DFT results

With hybrid DFT (HSE06), we obtain for Hf6SnBi2 in P-62m (+3% uniaxial strain along [0001], other dimensions held) a calculated band gap of 0.00 eV. With PBE0, we obtain for triclinic C26H8Br2F14N2O4 in P-1, no. 2 a calculated band gap of 3.26 eV.